Calculated properties

| Crystal | Space group | System | experiment | Theory | Remark | Result |
|---|---|---|---|---|---|---|
| ordered Ta0.5Nb0.5C | P4/mmm, No. 123 | +1.5% uniaxial strain along [110], other dimensions held | - | r2SCAN | without LO-TO splitting | highest Γ-point phonon frequency 598 cm^-1 |
| delta-WN | P-6m2, No. 187 | - | formation enthalpy -0.127 eV/atom (δ, WC-type, 298 K) | PBE | - | formation energy from the elements -0.09 eV atom⁻¹ |
| Fe4Pt | I4/mmm, No. 139 | - | - | EAM (force field) | - | GH 86.41 GPa; isotropic Young's modulus in the Voigt–Reuss–Hill (VRH) scheme 228.0 GPa; Poisson's ratio (Hill) 0.319; vL (polycrystal) 5.228 km s⁻¹; aggregate shear-wave velocity VS 2.693 km s⁻¹; ΘD (elastic) 395.9 K |
| ordered Cd0.5Hg0.5Te | P3m1, No. 156 | +0.5% uniaxial strain along [11-20] | - | PBEsol | - | V/N 34.4 Å³ per atom |
| AlGaSnO5 | P2/m, No. 10 | - | - | PBE0@PBE | - | calculated lowest direct band-gap energy E_dir 4.550 eV |
| Cs2S3 | Cmc2_1, No. 36 | - | - | HSE06@PBE | - | calculated VBM–CBM gap 2.41 eV |
| InBAs2 | P-4m2, No. 115 | - | - | PBE | without LO-TO splitting | highest Γ-point phonon frequency 558 cm^-1 |
| Sc2Se2Te | R-3m, No. 166 | - | - | rVV10 | - | calculated lowest direct band-gap energy E_dir 1.361 eV |